First-principles data

PW91 predicts that Ge5Sn [No. 156] has a N(E) within ~0.4 eV of EF of 0.078 states/eV per atom.

PBEsol gives MgCdTiSnO6 [R3] a crystallographic density Dx of 5.733 g cm⁻³, a mean nearest-neighbour (NN) spacing of 2.001 Å, a lattice constant a of 5.291 Å, a unit-cell parameter c of 14.31 Å, a mean bond length at the Cd site for 6-fold coordination of 2.330 Å and a mean bond length at the Mg site for 6-fold coordination of 2.128 Å.

PBEsol predicts that Th4Al7Zn [No. 20] (middle pair) has a N(E) within ~0.4 eV of EF of 0.852 states/eV per atom and an energy of the pair relative to the two isolated defects of -0.003 eV.

PW91 gives LaZn3Si2 [No. 191] a N(E) within ~0.4 eV of EF of 0.410 states/eV per atom.

PBE gives Li7Au2N3 [No. 166] a calculated electronic band gap of 0.22 eV.

MACE-MPA-0 (machine-learned potential) gives N substituting for O (4-fold site) in AgCu7O4 [P2/m] (1 in 8) an energy of substitution of 2.71 eV.

PBEsol predicts that a (11-20)-oriented surface of PtSeTe [No. 156] (3.9 Å film) has an EA of 4.15 eV.

PBE predicts that the (111) surface of fluorite-type CoSi2 [Fm-3m] (18.3 Å film) has an E_vac − EF of 4.99 eV. When CoSi2 (Fm-3m) is measured, the work function is 4.4 eV.

PET-OMat-S (machine-learned potential) predicts that Mg substituting for Cu in Cu [Fm-3m] (1 in 27) has an energy of substitution of -0.11 eV.

PBE predicts that a neutral As vacancy (site 1 of 2) in BaSrPd4As4 [No. 12] (30-atom cell) has a mean radial shift ⟨Δr⟩ of the defect's first neighbours (negative if inward) of 0.423 Å and a largest atomic shift in the host crystal of 0.586 Å.

PBE gives a neutral B vacancy in calcite-type FeBO3 (40-atom cell) a total spin moment per cell of 2.999 μ_B and a maximum local spin moment of 3.869 μ_B.

r2SCAN predicts that a (11-20)-oriented surface of Ga2BSbAs2 [No. 156] (3.9 Å film) has a surface energy per unit area of 0.59 J/m^2.